Simulation summary

When a P-for-C substitution in Al2CO (No. 187) (1 in 8) is calculated with PBE0, the computed electronic gap between occupied and empty levels is 1.354 eV, the total magnetization of the cell is 1 Bohr magnetons and the maximum local spin moment is 0.033 Bohr magnetons.

We ran DFT (LDA) on Cu2In2SSe3 (No. 5) and found that its bulk modulus B is 73 GPa.